First-principles data

When the etch step (*Si)(*SiH)2SiF + HF(g) + NH3(g) → (*SiH)2SiF2 + *SiH + NH3(g) (HF breaking the Si-Si back bond, with NH3 as the proton's relay) on H/Si(110) at a coverage of one H on every top-layer Si atom (periodic slab with a lateral area of 1.25 nm²) is calculated with r2SCAN+rVV10, the Si–F distance of the newly created bond at the product geometry is 1.60 angstrom and the Si–H distance of the newly created bond at the product geometry is 1.49 angstrom.